Computed values

| formula | symmetry | case | observed | theory | remark | result |
|---|---|---|---|---|---|---|
| orthorhombic Sn$_{5}$GeSi$_{4}$ | Imm2, No. 44 | - | - | TASK | - | hole eff. mass (directional harmonic avg.) 0.116 m_e |
| CrAlSe3 | Cmc21 | - | - | r²SCAN+rVV10 | - | hole eff. mass (directional harmonic avg.) 0.716 m_e; highest spin magnetic moment among all atomic sites 3.053 μ_B |
| monoclinic MgCdSnSe$_{2}$S | Cm, No. 8 | - | - | r²SCAN | - | hole eff. mass (directional harmonic avg.) 0.481 m_e; mixing energy relative to MgCdSnS$_{3}$ and MgCdSnSe$_{3}$ in the P3m1 structure 5.464 meV per atom |
| orthorhombic La$_{2}$Ga$_{2}$O$_{2}$Se$_{3}$S | Pmc2$_{1}$, No. 26 | - | - | r²SCAN | doubtful | hole eff. mass (directional harmonic avg.) 0.540 m_e |
| InGa3Al2Sb6 | Pmm2 | - | - | r²SCAN | - | hole eff. mass (directional harmonic avg.) 0.105 m_e; G$_{H}$ 31.26 GPa; polycrystalline Young's modulus (Hill) 78.23 GPa; Hill-averaged Poisson ratio 0.251; calculated Vickers hardness (empirical relation) 4.721 GPa |
| tetragonal Ca$_{4}$SrO$_{5}$ | I4/m, No. 87 | - | - | TPSS | doubtful | hole eff. mass (directional harmonic avg.) 0.851 m_e |
| triclinic PbB$_{2}$ZrS$_{3}$O$_{3}$ | P1, No. 1 | - | - | LDA | - | hole eff. mass (directional harmonic avg.) 1.173 m_e; mixing energy relative to PbB$_{2}$ZrO$_{6}$ and PbB$_{2}$ZrS$_{6}$ in the R$\bar{3}$ structure -11.00 meV per atom |
| delafossite CuTaN2 | R-3m | on the lattice of NaTaN2 | - | rSCAN | - | hole eff. mass (directional harmonic avg.) 0.936 m_e |
| rhombohedral BaPbTe$_{2}$ | R3m, No. 160 | - | - | PBEsol | - | hole eff. mass (directional harmonic avg.) 0.790 m_e; G$_{H}$ 17.25 GPa; polycrystalline Young's modulus (Hill) 44.70 GPa; elastic stiffness c11 51.36 GPa; elastic stiffness c12 26.02 GPa |
| trigonal Mg$_{3}$CdZn$_{2}$S$_{6}$ | P3m1, No. 156 | - | - | LDA | - | hole eff. mass (directional harmonic avg.) 0.582 m_e |
| monoclinic Ba$_{2}$C$_{2}$Te | C2/m, No. 12 | - | - | PBEsol | - | hole eff. mass (directional harmonic avg.) 0.665 m_e; G$_{H}$ 9.56 GPa; polycrystalline Young's modulus (Hill) 26.30 GPa; Hill-averaged Poisson ratio 0.376; aggregate compressional wave velocity V$_{P}$ 3.194 km s⁻¹ |
| zinc-blende CdSe | F$\bar{4}$3m, No. 216 | - | CdSe (F-43m): Young's modulus 53 GPa (film, on GaSb (211)B substrate, nanoindentation); CdSe (P63mc): hole mass 0.6 m_e (density-of-states), shear modulus 15.3 GPa | LDA | - | hole eff. mass (directional harmonic avg.) 0.114 m_e; G$_{H}$ 16.52 GPa; polycrystalline Young's modulus (Hill) 45.27 GPa; elastic stiffness c11 70.99 GPa; elastic stiffness c12 51.95 GPa; elastic stiffness c44 23.88 GPa |
| monoclinic Hg$_{2}$Al$_{3}$GaSe$_{4}$ | Cm, No. 8 | - | - | PBEsol | - | hole eff. mass (directional harmonic avg.) 0.515 m_e; maximum zone-centre vibrational frequency of the computational cell 447.6 cm^-1; mixing energy relative to HgGa$_{2}$Se$_{2}$ and HgAl$_{2}$Se$_{2}$ in the C2/m structure -5.369 meV per atom |
| Pb5S3Se2 | R-3m | - | - | r²SCAN+rVV10 | doubtful | hole eff. mass (directional harmonic avg.) 0.133 m_e |
| monoclinic CaAu$_{2}$F$_{8}$ | C2/m, No. 12 | - | - | rVV10 | doubtful | hole eff. mass (directional harmonic avg.) 4.431 m_e |
| orthorhombic BeSnPAs | I2$_{1}$2$_{1}$2$_{1}$, No. 24 | - | - | TPSS | - | hole eff. mass (directional harmonic avg.) 0.197 m_e |